Cl substituting for Si at the Σ3 (111)[1-10] symmetric tilt grain boundary in fluorite NiSi2, substituting on the most compressed Si site, one solute atom per 0.88 nm²
functional: r2SCAN meta-GGA
remark: not checked against measurements; the solute relaxes over 1 Å off that site
solute binding energy relative to a substitutional site in bulk NiSi₂, negative if bound: -0.22 eV